r²SCAN gives a V_Mn^{×} center in Ag1 Mn1 O2 in C2/m, no. 12 (36-atom cell, from the pure elements) (remark: not the ground state) a defect formation energy of 4.12 eV.

r2SCAN-L predicts that a V_Al^{×} center (site 5 of 5) in Al9 Cu4 Pt2 in R3, no. 146 (30-atom cell, from the pure elements) (remark: doubtful: it includes the strain energy of another functional's geometry) has a defect formation energy of 1.14 eV.

r2SCAN+D3(BJ)-ATM predicts that a V_Cd^{×} center (site 2 of 3) in Cd4 Mg3 O8 Zn1 in Pmm2, no. 25 (32-atom cell, from the pure elements) (remark: doubtful: it includes the strain energy of another functional's geometry) has a defect formation energy of 4.05 eV.

PBEsol gives a V_Ge^{×} center (next to 1 Ge, 3 Pd and 5 Zr) in Ge2 Pd1 Zr2 in C2/m, no. 12 (30-atom cell, from the pure elements) a defect formation energy of 2.01 eV.

BEEF-vdW gives a Rh_Zr^{×} center in In1 Ir1 Rh1 Zr1 in I-4m2, no. 119 (32-atom cell, from the pure elements) (remark: doubtful: it includes the strain energy of another functional's geometry) a defect formation energy of 2.18 eV.

r2SCAN+rVV10 predicts that a V_Al^{×} center (14-fold site) in Al6 Co1 Rh2 Ru3 in Cmmm, no. 65 (36-atom cell, from the pure elements) (remark: doubtful: it includes the strain energy of another functional's geometry) has a defect formation energy of 4.55 eV.

MACE-MPA-0 (machine-learned potential) predicts that a V_Co^{×} center in As1 Co2 Sc5 in Fmmm, no. 69 (32-atom cell, from the pure elements) has a defect formation energy of 1.21 eV.

PBEsol predicts that a V_P^{×} center (site 2 of 2) in Br1 Cl1 P2 Sr4 in P2/m, no. 10 (32-atom cell, from the pure elements) has a defect formation energy of 3.57 eV.

BEEF-vdW gives a neutral H interstitial in Fe3Al in Fm-3m (32-atom cell, Al-rich) (remark: doubtful: it includes the strain energy of another functional's geometry) a defect formation energy of 0.59 eV.

HSE06 gives a neutral Al vacancy (site 1 of 2) in Ag2Al in Cm (36-atom cell, Al-rich) (remark: doubtful: it includes the strain energy of another functional's geometry) a defect formation energy of 0.88 eV.

PBEsol gives a V_Sb^{×} center (site 5 of 8) in Al3 In5 Sb8 in Pm, no. 6 (32-atom cell, from the pure elements) a defect formation energy of 2.15 eV.

r²SCAN predicts that a neutral W-on-Se antisite (site 5 of 8) in Ta2WMoSe8 in P1 (24-atom cell, from the pure elements) (remark: doubtful: it includes the strain energy of another functional's geometry) has a defect formation energy of 4.57 eV.